Computed values

[rev-vdW-DF2] NH3* → NH2* + H* on Ir(111) precovered with 1.9 hfac nm⁻², 1.61 nm² cell, hfac: hexafluoroacetylacetonate (remark: this method missed its lab check on clean surfaces' barriers; the clean surface's cell may differ in width): ΔETS relative to the clean surface (gas-phase reference for both) = 0.08 eV
[HSE06 on r2SCAN+rVV10 geometries] antipolar orthorhombic (Pbca) HfO2 with Y on 3.12% of the cation sites and H on 1.56% of the anion sites, stress-free, one quasi-random Hf31YO63H cell (remark: not checked against measurements): ΔE_HOMO relative to the polar Pca2_1 phase, aligned at the anions = -0.11 eV, conduction band edge relative to that of the polar Pca21 phase, with levels aligned at the anions = -0.17 eV
[r2SCAN on HSE06 geometries] zinc-blende GaAs in F-43m, cubic, nearest-neighbor Se_As–V_Ga pair, charge -1, spin 1/2, about Cs symmetry, nucleus: As with 3 Ga at 2.43 to 2.47 Å, with the most spin, mean of 2 alike (remark: probably depends on the cell's size; the isotropic part lacks core polarization; in a test radical the isotropic part was over 25% off the all-electron value): ⁷⁵As isotropic hyperfine coupling constant a_iso = 347 MHz, axial hyperfine interaction parameter b for ⁷⁵As (where A∥ = a + 2b) = 80.2 MHz
[HSE06 hybrid DFT] beta-Ga2O3, Ir_Ga defect, charge +1, spin 1/2, on the Ga site with 6 O at a mean 2.00 Å, about Cs symmetry, nucleus: Ir with 6 O at 1.95 to 2.04 Å, part of the defect and with the most spin (remark: transition-metal guests' couplings missed their lab check; much of the isotropic part may be the PAW potential's error; the PAW potential made test molecules' isotropic parts too large; the orbital term is left out, and may be large; the isotropic part lacks core polarization; in a test radical the isotropic part was over 25% off the all-electron value): isotropic hyperfine constant a_iso of iridium-193 = -68.0 MHz
[r2SCAN+rVV10] pristine Ru(0001), F atom (bonded to Ti) of intact adsorbed TiF4, adsorbate coverage of 0.99 per nm²: bond distance R(F–Ti) = 1.76 Å, height relative to the topmost heavy atom of the surface before adsorption = 3.5 Å
[r2SCAN+rVV10] fluorinated bixbyite In2O3(111) with 3.4 F/nm², ligand transfer F* + SiBr4 → Br* + SiFBr3, which hands Br to a top In atom (originally bonded to 3 O and 3 F), 1.78 nm² surface cell (remark: this method missed its lab check on barriers; a higher saddle may lie on the way; a lower path may exist; the barrier may be largely the molecule's release from another site; the reagent may bind far more strongly at the surface's O): energy barrier from the adsorbed state = 1.15 eV, overall barrier including desorption (largest rise from any state to a later one) = 1.15 eV
[PBE0-D4//rev-vdW-DF2] solid Al2(hmds)2(Me)2(NH2)2, hypothetical molecular crystal, P21/c, primitive cell containing 2 f.u., structure prototype: the Ga analog (remark: the same calculation in rev-vdW-DF2 missed its lab check on differences between like compounds; melting and decomposition are ignored; this method overstates metal-organics' vapor pressures, on average over tenfold; a very soft mode may overstate the entropy and pressure): vapour pressure at 25 °C expressed as log₁₀(p/Pa) = -3.3, vapour pressure at 125 °C expressed as log₁₀(p/Pa) = 2.5, vapour pressure at 175 °C expressed as log₁₀(p/Pa) = 4.4, vapour pressure at 225 °C expressed as log₁₀(p/Pa) = 5.9, sublimation temperature T_sub at a vapour pressure of 1 mmHg = 389 K
[ωB97M-V//r2SCAN+rVV10] NH2 on the hydrogen-terminated diamond (111) surface (one H per top-layer C atom), coverage 1.14 per nm², reacted: NH3 (with H from the surface, unbound) (remark: not checked against measurements; other products may be lower): reactive chemisorption energy, gas-phase reference (negative = exothermic) = -0.55 eV
[r2SCAN meta-GGA] wurtzite GaN, nearest-neighbor Si_Ga–F_i pair, charge 0, Cs symmetry, local vibrational mode: the 10th highest of 10 found about its light atoms, in a phonon gap (remark: its lab check passed, but had no case like this; further local modes may be missing): ²⁸Si→³⁰Si isotope shift of the harmonic frequency for the defect's Si atom = -0.7 cm-1
[r2SCAN+rVV10//rev-vdW-DF2] the reaction SiH2Cl2* → SiHCl2* + H* on Ni/Si-terminated NiSi(111) precovered with 0.6 iPr-dad per nm², 1.54 nm² cell, iPr-dad: 1,4-diisopropyl-1,4-diazabutadiene (remark: the same calculation in rev-vdW-DF2 missed its lab check on clean surfaces' barriers): activation barrier relative to the adsorbed reactant = 0.32 eV, Ea,rev (from separately adsorbed products) = 1.92 eV, apparent activation energy relative to the gas-phase reactant = -0.15 eV
[r2SCAN meta-GGA] amorphous ternary oxide containing indium and gallium in a mole ratio of 2 to 1, In atom (bonded to 6 O; 3.82 Å from the defect) at an O vacancy holding one H (charge +1; as H on metal; the missing O was bonded to 3 In and 1 Ga; nearest metals In at 2.2 Å, In at 2.2 Å, In at 2.2 Å, Ga at 2.3 Å and Ga at 4.0 Å) (remark: such values missed their lab check, which had only other elements; a learned potential made the glass): ¹¹⁵In nuclear quadrupole coupling constant (C_Q) = 172 MHz, quadrupole asymmetry parameter η = 0.89
[CCSD(T)//ωB97X-D3(BJ)] the gas-phase protolysis SiH(N(CH3)2)(NH2)2 + NH3 → Si(N(CH3)2)(NH2)3 + H2: enthalpy change from reactants to products at 298 K = -59.3 kJ/mol
[RPBE on rescaled rev-vdW-DF2 geometries] inward diffusion of O at the TiN(100) surface, 4 O adatoms per cell (5.6 per nm²), the least tightly bound one going from its lowest-energy absorbed state up to 2.15 Å deep to the lowest-energy one 2.15–4.3 Å deep, the rest staying on the surface (remark: not checked against measurements; a host atom moved far off its site; the saddle leads to a state with a displaced host atom; not the effective barrier, as the route passes a lower minimum that would trap the atom): saddle-point energy relative to the initial site, ZPE not included = 2.08 eV
[HSE06 hybrid DFT] alpha-quartz SiO2 in P3221, trigonal, Tc_Si defect, charge +1, spin 1, about C2 symmetry, nucleus: O with 1 Si at 1.67 Å and 1 Tc at 1.80 Å, 1.8 Å from the atom with the most spin, mean of 2 alike: ¹⁷O isotropic hyperfine coupling constant = -7.12 MHz, axial component of the ¹⁷O hyperfine tensor, (A∥ − A_iso)/2 = 7.28 MHz, quadrupolar coupling constant χ of oxygen-17 = -5.47 MHz, η = 0.20, atomic spin population (Voronoi partitioning) = 0.152 electrons, Ns↑ − Ns↓ in the atom's PAW sphere = 0.002 electrons
[PBEsol ΔSCF on r2SCAN+rVV10 geometries] Mo(110)-(2×1) with 0.5 ML of O in threefold hollow sites, surface Mo atom (bonded to H, O and 10 Mo; 1.1 Å below the adsorbate-free surface's top heavy atom) beside intact adsorbed SiH3(NMe2), adsorbate coverage of 0.89 per nm² (remark: its lab check passed, but had no case like this; at best metastable, as a reacted form is lower): binding energy of the Mo 3d5/2 photoemission line (zero at the Fermi level, calibrated using one measured line) = 227.99 eV, molybdenum 3d5/2 core-electron binding energy shift (ΔCEBE) from the same level in the substrate = 0.09 eV
[r2SCAN ΔSCF] In-Ga-Zn oxide (amorphous, 2:3:1 metal atomic ratio), In atom (neighbours O at 2.09, 2.14, 2.16, 2.21 and 2.47 Å; H at 1.96 Å; nearest metal Zn at 2.97 Å; 1.96 Å from the defect) at interstitial H (charge -1; as H on metal; nearest metals In at 2.0 Å, In at 2.0 Å, Ga at 2.6 Å, Zn at 3.2 Å and In at 3.3 Å) (remark: not checked against measurements; a learned potential made the glass; usually not the lowest form at this charge; without the cell's charged background, about 0.2 eV higher per unit of positive charge): ΔBE(In 3d) relative to the In mean in the defect-free film = -0.19 eV
[r2SCAN meta-GGA] MoC in P-6m2, hexagonal, K diffusion by exchange with a vacancy, on the Mo sublattice, in a pair with one Mo vacancy (remark: not checked against measurements; the host rearranges differently round the pair and the lone vacancy): vacancy–solute binding energy, positive for attraction = 3.08 eV
[detailed balance with unit sticking on r2SCAN+rVV10//rev-vdW-DF2] CH3F on η2-CuAl(001) with mixed Al/Cu termination (cell axes ordered b < c < a) (remark: the same calculation in rev-vdW-DF2 missed its lab check on binding energies): log10 k_des (s⁻¹) at 200 °C = 10.6, log10 k_des (s⁻¹) at 300 °C = 11.3, log10 k_des (s⁻¹) at 400 °C = 11.7
[HSE06 hybrid DFT] α-quartz GeO2, Ag_i defect (remark: a lower state may be missing; a less sure level; this method missed its lab check on levels): ZPL (e⁻ capture at q = +2) = 4.69 eV, dFC (electron capture, initial charge state +2) = 1.07 eV, mean phonon energy ħω for electron capture at q = +2 = 63 meV, classical barrier for nonradiative electron capture in the +2 charge state = 3.06 eV, emission maximum assuming radiative electron capture by a center of charge +2 = 3.62 eV, photoluminescence linewidth at 300 K for recombination of a conduction-band electron with the defect in charge state +2 = 0.67 eV
[HSE06 hybrid DFT] 4H-SiC, Cl substitutional on C next to a vanadium substitutional on Si, 4H polytype, charge -1, spin 3/2, on the hexagonal site of C and the hexagonal site of Si, about Cs symmetry, nucleus: Si with 4 C at 1.85 to 1.90 Å, 2.78 Å from the atom with the most spin, mean of 2 alike (remark: the isotropic part lacks core polarization): A_iso(²⁹Si) = -7.48 MHz, anisotropic HF interaction constant b for ²⁹Si (defined by A∥ = a + 2b) = 0.74 MHz
[ωB97M-V//ωB97X-D3(BJ)] gas-phase ligand exchange PtH(CH3)2Cp + BH3 → PtH2(CH3)Cp + BH2CH3 (remark: not checked against measurements): enthalpy change from reactants to products at 298 K = -78.9 kJ/mol, ΔG of reaction at 100 °C and 1 bar = -85.6 kJ/mol, ΔG of reaction at 200 °C and 1 bar = -87.6 kJ/mol, ΔG of reaction at 300 °C and 1 bar = -89.6 kJ/mol, ΔG of reaction at 400 °C and 1 bar = -91.6 kJ/mol
[PBEsol on r2SCAN geometries] Hf in P63/mmc, hexagonal, Li_Hf defect (remark: not checked against measurements): Li defect formation energy (reference: elemental bulk Li) = 0.78 eV
[r2SCAN on HSE06 geometries] α-Al2O3 in R-3c, C on O's site next to Y on Al's site, charge 0, spin 1, about C1 symmetry, nucleus: Al with 5 O at 1.84 to 2.02 Å and 1 C at 2.10 Å, 2.1 Å from the atom with the most spin (remark: the isotropic part lacks core polarization): ²⁷Al Fermi contact coupling A_iso = 28.3 MHz, ²⁷Al dipolar hyperfine coupling b (A∥ = a_iso + 2b) = 5.37 MHz
[rev-vdW-DF2] bare monoclinic ZrO2(-111), ordered monolayer of the amine C6H7N (R-NH2 → RNH2*, R = phenyl), 4.51 molecules per nm², 2 per cell (remark: this kind of calculation missed its lab check): SAM thickness (uncoated surface's top atom to molecules' top atom, H atoms excluded) = 4.9 Å
[HSE06 on r2SCAN geometries] In-Ga-Zn oxide (amorphous, 1:1:4 metal atomic ratio), Zn atom (neighbours O at 1.96, 1.98 and 1.99 Å; H at 1.64 Å; nearest metal Zn at 2.97 Å; 1.64 Å from the defect) at interstitial H (charge -1; as H on metal; nearest metals Zn at 1.6 Å, Zn at 1.7 Å, Ga at 3.0 Å, Ga at 3.1 Å and Zn at 3.6 Å) (remark: such values missed their lab check; a learned potential made the glass; usually not the lowest form at this charge): C_Q(⁶⁷Zn) = -6.1 MHz, quadrupole asymmetry parameter η = 0.69
[r2SCAN with a full core hole] amorphous ternary oxide containing gallium and zinc in a mole ratio of 1 to 1, O atom (of a hydroxyl; neighbours Ga at 1.83 Å (which has 4 O), Ga at 1.92 Å (5 O); H at 1.013 Å; 1.01 Å from the defect) at interstitial H (charge +1; as a hydroxyl; nearest metals Zn at 2.5 Å, Ga at 2.5 Å, Ga at 2.5 Å, Ga at 2.6 Å and Zn at 2.8 Å) (remark: such values missed their lab check; a learned potential made the glass; includes a lasting rearrangement of the glass): O K-edge absorption onset shift relative to the same atom without the defect = 1.09 eV, shift of the intensity-weighted mean energy of the O K-edge absorption vs. the same atom with the defect absent = 0.94 eV
[TASK] an O vacancy with added 2 F near the interface of amorphous HfO2 on amorphous SiO2, 2.0 Å into the amorphous HfO2 from interface 1 (remark: one site in one model; the glass itself may hold the carrier; involves a charge at which the stack's own anions bond to each other; the same calculation in HSE06 missed its lab check): thermodynamic charge-state transition energy (+2/0) measured from the valence band top of amorphous HfO2 = 0.13 eV
[LAK on r2SCAN geometries] amorphous In-Ga-Zn oxide (In:Ga:Zn = 1:1:2), O atom (bonded to 2 In and 1 Ga; 2.50 Å from the defect) at interstitial H (charge +1; as a hydroxyl; nearest metals Zn at 2.4 Å, In at 2.6 Å, In at 2.7 Å, Zn at 2.9 Å and Zn at 3.0 Å) (remark: such values missed their lab check; a learned potential made the glass): oxygen-17 quadrupolar coupling C_Q = 4.12 MHz
[HSE06 on r2SCAN geometries] In-Ga-Zn oxide (amorphous, 10:1:1 metal atomic ratio), O atom (neighbours Zn at 1.92 Å (which has 5 O), In at 2.08 Å (5 O), In at 2.33 Å (6 O), In at 2.34 Å (3 O); 3.54 Å from the defect) at an O vacancy with one H 2.1 Å away (charge -1; as H on metal; the missing O was bonded to 3 In and 1 Zn; the metals nearest to the vacant site are In at 1.6 Å, In at 1.8 Å, Zn at 2.4 Å, In at 2.8 Å and In at 3.5 Å) (remark: such values missed their lab check; a learned potential made the glass; it may ionize in a larger cell; metals trap two of the electrons, and in HSE06 such forms are almost never as stable as charge +1): oxygen-17 quadrupolar coupling C_Q = 2.12 MHz, quadrupole asymmetry parameter η = 0.34
[HSE06+D3(BJ)//r2SCAN+rVV10] 6-atom platinum cluster supported on β-Si3N4(10-10) bearing 4.5 NH2 and 4.5 NH per square nanometre, unreacted adsorbed state (remark: the same calculation in r2SCAN+rVV10 missed its lab check; an atom lies within the surface; a lower flat form between the capping groups may have been missed; rests on an intact structure that is metastable against reacting with the surface; the flat form isn't level): E_upright/heaped − E_flat = 0.31 eV
[rev-vdW-DF2] a single Ru adatom on bare anatase TiO2(101) (remark: the same calculation in r2SCAN+rVV10 missed its lab check on metal adatoms; it lies within the top layers, so is no ordinary adatom): energy of adsorption from the free atom (negative for stable adsorption) = -3.745 eV
[ωB97X-D3(BJ)] transition state for conversion of SiHCl2N(CH3)2 and HCl into SiCl3N(CH3)2 and H2 by homogeneous vapor-phase protonolysis, singlet pathway: breaking Si–H bond length = 1.70 Å, Mayer bond order (MBO) of the Si–H bond being broken = 0.42, breaking H–Cl bond length = 1.71 Å, Mayer bond order (MBO) of the H–Cl bond being broken = 0.27, d(Si–Cl) of the forming bond = 2.52 Å, Si–Cl Mayer bond order (forming bond) = 0.60